Formula & Symmetry & Case & Theory & Remark & Result \\
\hline
indium gallium oxide (amorphous, 1 In per 1 Ga) & - & In atom (bonded to 5 O at 2.04 to 2.32 Å), quenched sample no. 2, free of defects & r2SCAN with semicore states & such values missed their lab check, which had only other elements; a learned potential made the glass; the sign means little, as η is near 1 & nuclear quadrupole interaction constant C_Q(¹¹⁵In) -275 MHz \\
ThCr2Si2-type Pd₂LaAs₂ & - & - & r2SCAN & - & lattice constant a 4.333 Å; lattice constant c 10.426 Å \\
P21/c monoclinic phase of ZrO₂ with Mg dopants at 3.12% of cation sites and charge-neutralizing O vacancies at 1.56% of sites & - & on a (001) polar-phase template at +2% epitaxial strain, in its own energetically favored orientation, one Zr₃₁MgO₆₃ quasirandom configuration & HSE06 on r2SCAN+rVV10 geometries & not checked against measurements & HOMO offset relative to the polar Pca2_1 film, with levels aligned at the anions 0.04 eV; conduction-band offset relative to the polar Pca21 film (anion-aligned) 0.01 eV \\
gaseous SiH(OH)3 & - & name: trihydroxysilane & ωB97M-V//ωB97X-D3(BJ) & not checked against measurements; unsure, as CCSD(T) disagrees & first vertical ionization energy 11.76 eV \\
Si atom adsorbed on the Si-terminated C40-TaSi₂(101̄1) surface & - & surface reconstructed within the as-cleaved cell, lowest-energy structure found & RPBE + transition-state theory with r2SCAN vibrations & the same calculation in r2SCAN missed its lab check on pure metals' adatoms & log10 of the single-defect diffusivity transverse to [010] in cm² s⁻¹ at 300 °C -6.7; base-10 logarithm of the surface mass-transport coefficient δD in cm³ s⁻¹ across [010] at 100 °C, stoichiometric material -20.5; base-10 logarithm of the surface mass-transport coefficient δD in cm³ s⁻¹ across [010] at 300 °C, stoichiometric material -16.9; base-10 logarithm of the surface mass-transport coefficient δD in cm³ s⁻¹ across [010] at 400 °C, stoichiometric material -16.0 \\
CCCCC(ads) → CCC(ads) + C2(ads) on C54-phase TiSi₂(111) with Si termination & - & - & r2SCAN+rVV10//rev-vdW-DF2 & the same calculation in rev-vdW-DF2 missed its lab check; the surface itself rearranges; a much lower path may exist & activation energy from the adsorbed reactant 1.38 eV \\
OH-terminated amorphous SiO₂ (4.1 OH nm⁻²) & - & reaction O-H* + CCTBA → O-Co2(CO)6(C6H10·H)* (CCTBA = dicobalt hexacarbonyl tert-butylacetylene), 1.45 nm² slab cell, gas phase at 10 Pa & transition-state theory on rev-vdW-DF2//r2SCAN+rVV10 & this method missed its lab check on sticking probabilities; one patch of a glass that a learned potential made; the adsorbed and transition states count from slightly different forms of the surface; the reference surface relaxed to a lower form; the slab has a lower form; with estimated vibrations & log10(k/s⁻¹) from the adsorbed state at 250 °C -0.4 \\
trigonal Te & No. 152 & carbon at an interstitial site & r2SCAN+rVV10 with HSE06 band edges & an unsure finite-size correction; a lower state may be missing; spin-orbit coupling matters here, and is left out; a charge may not be stable; this method missed its lab check & transition level ε(+/2+) measured from the VBM 0.16 eV; transition level ε(+/2+) measured down from the CBM 0.45 eV; transition level ε(0/+) measured from the VBM 0.25 eV; transition level ε(0/+) measured down from the CBM 0.36 eV; transition level ε(-/0) measured from the VBM 0.40 eV; transition level ε(-/0) measured down from the CBM 0.21 eV \\
Ir atom occupying an Ti site in amorphous Ti₄₂C₁₇N₄₁ & - & site-averaged & RPBE on r2SCAN geometries & not checked against measurements; a learned potential made the glass; sites were chosen for an easy hop of the host's atom & activation barrier for a jump into an adjacent vacant Ti site 0.92 eV \\
the gas-phase dissociative electron attachment e⁻ + GeCl2(OEt) → GeCl2 + OEt⁻ & - & - & ωB97M-V//ωB97X-D3(BJ) & not checked against measurements & thermochemical threshold at 0 K 0.04 eV \\
VSi2 & P6222 & Si on V's site paired with one V vacancy & r2SCAN & not checked against measurements; a lower path may exist; uses lower magnetic states in which it wasn't relaxed & activation volume of migration along the c axis 13.7 Å³; ν* (Vineyard), ∥ c 32 THz; absolute value of the imaginary vibrational frequency at the transition state for the jump along the c axis 3.3 THz \\
polar orthorhombic (Pca21) HfO2 with Sc on 6.25% of the cation sites, compensating vacancies on 1.56% of the O sites and uncompensated vacancies on 3.12% of the O sites & - & stress-free, one quasi-random Hf30Sc2O61 cell, single domain, axis 1 the long one and 3 along the polarization as counted from fluorite & PBEsol & not checked against measurements & piezoelectric strain constant d33 -2.8 pm/V; piezoelectric strain constant d31 -2.0 pm/V; piezoelectric strain constant d32 -1.7 pm/V; piezoelectric strain constant d15 -2.4 pm/V; piezoelectric strain constant d24 7.5 pm/V; thin-film piezoelectric coefficient d33,f along c, substrate-clamped -4.02 pm/V \\
P21/c HfO₂ with 6.25% of the cations replaced by Si & - & on a (111) polar-phase template at -3% epitaxial strain, in its own energetically favored orientation, one Hf₃₀Si₂O₆₄ quasirandom configuration & r2SCAN & not checked against measurements; the monoclinic phase is strongly distorted & tr(ε^S)/3 (static, relative) 19.8; clamped out-of-plane static permittivity, long axis ≈55° and twofold axis ≈55° from the film normal, normal within its acute angle 18.7; mean electronic dielectric constant 4.48; lowest eigenvalue of the clamped static dielectric tensor 14.7; intermediate principal low-frequency dielectric constant at constant strain, ionic plus electronic 19.6; maximum principal value of the clamped static dielectric tensor (constant strain) 25.2 \\
the Σ9 (111)/(-1-15)[1-10] asymmetric tilt grain boundary in rock-salt TiN & - & - & PBEsol & not checked against measurements; a lower structure may exist & W_sep 2.90 J m-2 \\
Mo–Pd pair (neutral atoms, isolated) & - & pair potential normalized to the Coulomb repulsion of the bare nuclei, lowest electronic state obtained & scalar-relativistic r2SCAN & not checked against measurements & screening function at an interatomic distance of 0.3 Å 0.122; screening function at an interatomic distance of 0.35 Å 0.0979; screening function at an interatomic distance of 0.4 Å 0.0775; screening function at an interatomic distance of 0.45 Å 0.0616; screening function at an interatomic distance of 0.5 Å 0.0500; screening function at an interatomic distance of 0.6 Å 0.0343 \\
polar orthorhombic HfO₂ (space group 29) with cation-site Fe at 12.5% and compensating O vacancies on 3.12% of the O sublattice & - & zero pressure, single Hf₂₈Fe₄O₆₂ SQS realization, uniform (no nucleation or domain walls) switching through the tetragonal phase & PBEsol & not checked against measurements & polarisation switching barrier 81.3 meV per formula unit; energy difference between the reversed and initial states at fixed dopant positions 63.2 meV per formula unit; Ps = ΔP/2 along the c axis 43.8 μC/cm² \\